First-principles data

PET-OMat-S (machine-learned potential) predicts that CdMnAsCl (R3m) (remark: not the ground state) has an elastic constant C44 of 8.77 GPa, a ν_VRH of 0.388, a polycrystalline longitudinal sound velocity of 3.208 km/s, a S-wave velocity of the polycrystalline material of 1.371 km/s and a θD^el of 152.3 K. optB88-vdW gives PbSnSSe (R3m) an elastic constant C44 of 16.69 GPa, a ν_VRH of 0.286, a polycrystalline longitudinal sound velocity of 3.095 km/s, a S-wave velocity of the polycrystalline material of 1.695 km/s and a θD^el of 183.8 K. MACE-MPA-0 (machine-learned potential) gives Li2BiPO6 (R3) an elastic constant C44 of 6.30 GPa and a ν_VRH of 0.315. DFT (r2SCAN) gives InCd3 (Pm-3m) (lattice fixed to that of NbCd3) an elastic constant C44 of 6.95 GPa, a ν_VRH of 0.433, a polycrystalline longitudinal sound velocity of 3.713 km/s, a S-wave velocity of the polycrystalline material of 1.272 km/s and a θD^el of 159.8 K. DFT (PBE) gives CuAu-I ordered InGaAs2 (P-4m2) an elastic constant C44 of 39.65 GPa. DFT (PBEsol) predicts that NiSi2 (Fm-3m) has an elastic constant C44 of 75.66 GPa. PET-OMat-S (machine-learned potential) gives GaAl4BN6 (P3m1) an elastic constant C44 of 104.0 GPa, a ν_VRH of 0.338, a hardness (Vickers, empirical estimate) of 10.94 GPa, a polycrystalline longitudinal sound velocity of 8.907 km/s, a S-wave velocity of the polycrystalline material of 4.402 km/s and a θD^el of 680.8 K. DFT (r2SCAN) predicts that Pd (Fm-3m) has an elastic constant C44 of 61.15 GPa, a ν_VRH of 0.397, a polycrystalline longitudinal sound velocity of 4.520 km/s, a S-wave velocity of the polycrystalline material of 1.870 km/s and a θD^el of 255.5 K. Measurements on it find a C44 of 71.2 GPa (fcc, 0 K), a Poisson's ratio of 0.39 (fcc, 298 K, annealed), a longitudinal speed of sound of 4540 m/s, or 4.54 km/s (fcc, 293 K), a transverse speed of sound of 1900 m/s, or 1.9 km/s (fcc) and a Debye temperature of 275 K (fcc, calorimetric, approximate). MACE-MPA-0 (machine-learned potential) gives AuSbO2 (R-3m) an elastic constant C44 of 10.63 GPa, a ν_VRH of 0.403, a polycrystalline longitudinal sound velocity of 3.379 km/s, a S-wave velocity of the polycrystalline material of 1.360 km/s and a θD^el of 176.1 K. SevenNet-l3i5+D3(BJ) (machine-learned potential) predicts that Ga4TeSe3 (P3m1) has an elastic constant C44 of 6.03 GPa and a ν_VRH of 0.324. SevenNet-l3i5 (machine-learned potential) gives NbMoN (P3m1) an elastic constant C44 of 60.45 GPa, a ν_VRH of 0.379, a polycrystalline longitudinal sound velocity of 5.850 km/s, a S-wave velocity of the polycrystalline material of 2.584 km/s and a θD^el of 368.8 K. SevenNet-l3i5 (machine-learned potential) predicts that ordered Sn0.5Si0.5C (R3m) has an elastic constant C44 of 81.14 GPa. MACE-MPA-0 (machine-learned potential) gives Y4AgHg2Ga (R-3m) an elastic constant C44 of 21.00 GPa, a ν_VRH of 0.326, a polycrystalline longitudinal sound velocity of 3.487 km/s, a S-wave velocity of the polycrystalline material of 1.771 km/s and a θD^el of 202.8 K. PET-OMat-S+D3(BJ) (machine-learned potential) gives Al4TeSeS2 (P3m1) an elastic constant C44 of 8.48 GPa and a ν_VRH of 0.258. DFT (PBE) gives platinum (Fm-3m) an elastic constant C44 of 69.83 GPa, a ν_VRH of 0.391, a polycrystalline longitudinal sound velocity of 3.994 km/s, a S-wave velocity of the polycrystalline material of 1.689 km/s and a θD^el of 227.2 K. Experimentally, it has a C44 of 76.5 GPa (single crystal, 300 K), a Poisson's ratio of 0.39 (fcc, 293 K), a longitudinal speed of sound of 4080 m/s, or 4.08 km/s (fcc, 293 K), a transverse speed of sound of 1730 m/s (293 K) and a Debye temperature of 234 K (bulk value, not surface). PET-OMAD-S (machine-learned potential) gives NbRu2Al (P4/mmm) an elastic constant C44 of 105.2 GPa, a ν_VRH of 0.279, a polycrystalline longitudinal sound velocity of 6.358 km/s, a S-wave velocity of the polycrystalline material of 3.523 km/s and a θD^el of 480.8 K.